Simulation summary

Crystal; Symmetry; Case; Theory; Result
S₄WZr; -; two-dimensional (2D) nanosheet; r2SCAN; density of states within about 0.4 eV of the Fermi level 0.510 states/eV per atom
orthorhombic Ag₂CuSn; Pmm2; -; PBEsol; "density of states within about 0.4 eV of the Fermi level 0.265 states/eV per atom; shear modulus (Hill average) 31.59 GPa; Young's modulus (Hill average) 86.36 GPa; Poisson's ratio (Hill average) 0.367"